First-principles data

DFT-r2SCAN gives NaCaLaBr6 in P3 a formation energy of -2.28 eV/atom.

TPSS predicts that Ta2Ru in P-3m1 (remark: doubtful: it includes the strain energy of another functional's geometry) has a formation energy of -0.28 eV/atom.

PET-MAD-S 1.6+D3(BJ) (machine-learned potential) gives Cs2CaH2F2 in I4/mmm a formation energy of -2.03 eV/atom.

DFT-PBEsol gives B7P3As2Sb2 in R3m a formation energy of 0.01 eV/atom.

DFT-PBEsol predicts that ScZrGa in P4/nmm has a formation energy of -0.42 eV/atom.

DFT (LDA) gives Rb2NaInBr4 in P2/m a formation energy of -1.62 eV/atom.

OFR2 gives TiAgAl2 in P4mm a formation energy of -0.11 eV/atom.

DFT-r2SCAN predicts that Lu2ScInN4 in P4/mmm has a formation energy of -1.54 eV/atom.

DFT (LDA) gives ordered CdS0.2Te0.8 in R3m a formation energy of -0.40 eV/atom.

DFT-r2SCAN predicts that CuSc2InN in P4/mmm has a formation energy of -0.82 eV/atom.

DFT-PBEsol predicts that CsKSbH in P3m1 has a formation energy of -0.30 eV/atom.

DFT (LDA) predicts that MgRhAgGa in F-43m has a formation energy of -0.38 eV/atom.